Simulation summary

| compound | space group | case | experiment | method | remark | result |
|---|---|---|---|---|---|---|
| CuAu-ordered AlGaN2 | - | under biaxial strain of -1.5% in the (110) plane | - | DFT-PBEsol | - | theoretical band gap 2.7 eV |
| O8Si3Zr | P3m1 | lattice parameters set to TiSi3O8 values | - | DFT-HSE06 | - | theoretical smallest direct gap 6.127 eV |
| AsCoHf | Pnma | - | - | DFT-PBE | - | maximum spin magnetic moment on a single atom 0.000 Bohr magnetons |
| fluorite-type cobalt disilicide | Fm-3m | ε_biax = +2% in the (001) plane, all other strains zero | - | RPBE | - | wavenumber of the lowest-lying optical phonon at the Brillouin zone centre (negative if imaginary) 289.4 1/cm |
| Hg2SeTe | P-4m2 | +1.8% shear deformation between [110] and [001] | - | WC | - | theoretical band gap 0.0 eV |
| ZrHfO4 | P-4m2 | - | - | WC | - | theoretical band gap 4.2 eV |
| BaO6SrZr2 | Amm2 | under biaxial strain of +3% in the (001) plane | - | DFT-PBE | - | theoretical smallest direct gap 3.211 eV |
| In7GaTe4Se4 | Pm | - | - | MACE-MPA-0+D3(BJ) (machine-learned potential) | - | arithmetic mean of the Voigt and Reuss shear moduli 12.14 GPa; isotropic Young's modulus in the Voigt–Reuss–Hill (VRH) scheme 31.11 GPa; Poisson's ratio ν_H in the Hill approximation 0.281 |
| O4SiSn | Cmmm | - | - | DFT-PBE | doubtful | hole eff. mass (directional harmonic avg.) 1.379 mₑ |
| SrGdCuO4 | I4mm | - | - | HSEsol | - | theoretical band gap 0.0 eV |
| MoTe4W | P-6m2 | under biaxial strain of +4.5% in the (0001) plane | - | rev-vdW-DF2 | doubtful: the gap is so narrow that the bands may be inverted | hole eff. mass (directional harmonic avg.) 1.347 mₑ |
| InO7ScSi2 | C2 | ε_biax = +2% in the (001) plane, all other strains zero | - | DFT-PBEsol | - | strain energy E_s 9.628 meV/atom; average in-plane stress (tensile positive) 6.697 GPa |
| S2Se2TaW | P3m1 | under biaxial strain of -1.5% in the (0001) plane | - | rVV10 | doubtful: the average over energy may be far from the value at the Fermi level itself, and can even change the other way | density of states within about 0.2 eV of the Fermi energy 0.456 states/eV per atom |
| AsFe2Sb | Amm2 | under biaxial strain of +2% in the (001) plane | - | DFT-PBEsol | - | maximum first-shell bond length around arsenic 2.472 angstrom; ε_⊥ (normal to the (001) plane) -2.113 % |
| NbS2Se2W | - | ultrathin sheet | - | DFT-PBE | - | density of states within about 0.2 eV of the Fermi energy 0.516 states/eV per atom |
| CdI2-type magnesium iodide | - | +1.12% shear deformation between [1-100] and [11-20] | - | rSCAN | - | theoretical smallest direct gap 4.475 eV |
| Cd2GeO6W | R3 | - | - | DFT-PBEsol | doubtful | electron effective mass m* 0.89 mₑ |
| hexagonal-diamond Ge | P63/mmc | - | Ge (Fd-3m): shear modulus = 54.5 GPa (isotropic aggregate from single-crystal data), Young's modulus = 138 GPa | CHGNet 0.3.0 (machine-learned potential) | - | arithmetic mean of the Voigt and Reuss shear moduli 2.78 GPa; isotropic Young's modulus in the Voigt–Reuss–Hill (VRH) scheme 8.20 GPa; second-order elastic constant C11 52.02 GPa; second-order elastic constant C12 50.37 GPa; second-order elastic constant C13 47.24 GPa; second-order elastic constant C33 57.64 GPa |
| InGaPAs | R3m | -1.2% biaxial strain in the (0001) plane | - | PET-MAD-S 1.6 (machine-learned potential) | - | strain energy E_s 2.959 meV/atom; average in-plane stress (tensile positive) -1.647 GPa |
| O6PbSnTi2 | P4/mmm | at 6 GPa | - | DFT-r2SCAN | - | hole eff. mass (directional harmonic avg.) 0.412 mₑ |
| S2Se2SiSn | - | ultrathin sheet, isotropic in-plane strain of +1.5% | - | DFT (LDA) | - | strain energy E_s 5.470 meV/atom; mean in-plane stress (σ_xx + σ_yy)/2 (negative in compression) 1.535 N/m |
| Al2GaN4Sc | P4mm | uniaxial [100] strain of -3% | - | DFT-PBEsol | - | theoretical band gap 0.5 eV |
| titania | Fd-3m | uniaxial [001] strain of -0.8% | unstrained TiO2 (anatase, I41/amd): refractive index = 2.6 (at 589 nm, single value); unstrained TiO2 (rutile, P42/mnm): electronic permittivity = 7.37 (weighted mean over directions), size of the birefringence = 0.287 (at 589 nm) | DFT-PBE | - | wavenumber of the lowest-lying optical phonon at the Brillouin zone centre (negative if imaginary) 24.40 1/cm; average electronic part of the relative permittivity 3.224; isotropically averaged refractive index n(λ → ∞) 1.795; extraordinary minus ordinary refractive index -0.011 |
| CsBaI3 | Pnma | - | - | DFT-PBEsol | - | volume per atom 48 Å^3/atom |